Computed values

Q: What does DFT-r2SCAN give for a neutral Zr vacancy (12-fold site) in Zr4O (Pm-3m) (40-atom cell)?
A: The density of states within about 0.4 eV of the Fermi level is 0.784 states/eV per atom.

Task: estimate the BEEF-vdW result for a Ba-on-Ca substitution (next to 6 Au and 2 Pd) in Au5Ca6Pd (C2/m) (1/18 substitution).
Answer: density of states within about 0.4 eV of the Fermi level 0.579 states/eV per atom

Q: What does DFT-HSE06 give for a Ca-on-Sr substitution (site 2 of 2) in BaCuSr2 (R3m) (1/14 substitution)?
A: The density of states within about 0.4 eV of the Fermi level is 0.886 states/eV per atom.

Task: estimate the DFT (LDA) result for a Mn-on-Ti substitution (14-fold site) in CSiTi3 (Cmcm) (1/18 substitution).
Answer: density of states within about 0.4 eV of the Fermi level 0.632 states/eV per atom, spin polarisation near the Fermi level 2.64 %, net spin moment of the cell 1.679 μB and largest spin moment on one atom 2.215 μB

Q: What does vdW-DF-cx give for La9In3C2 (P-3m1)?
A: The density of states within about 0.4 eV of the Fermi level is 0.866 states/eV per atom.

Q: What does DFT-HSE06 give for Au4GaPt2Sn5 (P1) (short dopant–dopant distance)?
A: The density of states within about 0.4 eV of the Fermi level is 0.301 states/eV per atom.

Q: What does DFT-PBEsol give for a Cl-on-O substitution in rhombohedral perovskite CuLaO3 (1/24 substitution)?
A: The density of states within about 0.4 eV of the Fermi level is 0.284 states/eV per atom.

Task: estimate the DFT-PBEsol result for BiTe2Y3 (C2/m).
Answer: density of states within about 0.4 eV of the Fermi level 0.455 states/eV per atom

Q: What does DFT-HSE06 give for neutral antisite Cu on the Ru sublattice in Al4Co2CuRu (I4/mmm) (supercell size: 32 atoms)?
A: The density of states within about 0.4 eV of the Fermi level is 0.179 states/eV per atom.

Task: estimate the DFT-HSE06 result for a Be-on-Si substitution in Mn5Si3-type Si3Y5 (1/18 substitution).
Answer: density of states within about 0.4 eV of the Fermi level 0.447 states/eV per atom

Q: What does DFT-r2SCAN give for a neutral vacancy on the Ta sublattice in NaO6SrTa2 (Cmmm) (supercell size: 30 atoms)?
A: The density of states within about 0.4 eV of the Fermi level is 0.603 states/eV per atom.

Q: What does r2SCAN+D3(BJ) give for Au3Ca3Mg2 (P-31m)?
A: The density of states within about 0.4 eV of the Fermi level is 0.511 states/eV per atom.

Task: estimate the DFT (LDA) result for B substituting for Te in Hf3Te2 (I4/mmm) (25% B).
Answer: density of states within about 0.4 eV of the Fermi level 0.602 states/eV per atom

Q: What does vdW-DF2 give for FeHf4Pt (P4/mcc)?
A: The density of states within about 0.4 eV of the Fermi level is 1.057 states/eV per atom.

Task: estimate the optB88-vdW result for Sr2SnGe2 (P4/mbm).
Answer: density of states within about 0.4 eV of the Fermi level 0.458 states/eV per atom

Task: estimate the OFR2 result for an Y-on-Nb substitution in 1T-NbSe2 (P-3m1) (1/9 substitution).
Answer: density of states within about 0.4 eV of the Fermi level 0.543 states/eV per atom